First-principles data

stannite-type CFTSe, (110) face, half a layer of Se termination above FeSnSe<sub>2</sub> by r²SCAN => work function Φ 5.2 eV
ScAsS<sub>3</sub> [#62], substitutional Ge impurity at the As site (GeAs), in the growth regime where the defect forms most readily by r²SCAN+rVV10 with HSE06 band edges (remark: further charges may be stable) => defect formation enthalpy with the Fermi energy at midgap 0.70 eV
TiSn<sub>3</sub>O<sub>8</sub> [#71], native O interstitial (O<sub>i</sub>), in the growth regime where the defect forms most readily by r²SCAN with HSE06 band edges (remark: further charges may be stable) => defect formation enthalpy with the Fermi energy at midgap 3.33 eV
Ba<sub>2</sub>MgSi<sub>2</sub>O<sub>7</sub> (barium magnesium disilicate) [#113], substitutional Al impurity at the Mg site (AlMg), in the growth regime where the defect forms most readily by r²SCAN with HSE06 band edges => defect formation enthalpy with the Fermi energy at midgap -1.09 eV
lisiguangite (BiCuPtS<sub>3</sub>), Bi antisite on the Pt site (BiPt) by r²SCAN with HSE06 band edges => number of singly occupied orbitals in the 0 charge state 1, number of singly occupied orbitals in the -1 charge state 0.00
Ba6Sc2Al4O15 [P2/c], O vacancy, site 4g at 0.32 0.18 0.69 by r²SCAN with HSE06 band edges (remark: further charges may be stable) => number of singly occupied orbitals in the +2 charge state 0.00, number of singly occupied orbitals in the 0 charge state 0.00, number of singly occupied orbitals in the -1 charge state 1, number of singly occupied orbitals in the -2 charge state 0.00
LaPd<sub>0.75</sub>V<sub>0.25</sub>O<sub>3</sub> [#14], random solid solution by r²SCAN+U (remark: The cell didn't keep the structure that is given, since it was strained by 6%, so its values are those of a distorted form) => formation energy from the elements -2.5 eV atom⁻¹
KZn4P3 [R-3m], Ba on K's site, in the growth that favours it most by r²SCAN with HSE06 band edges (remark: further charges may be stable) => energy of formation for net charge +1 with the electron chemical potential at the VBM 0.11 eV, energy of formation for net charge 0 with the electron chemical potential at the VBM 1.30 eV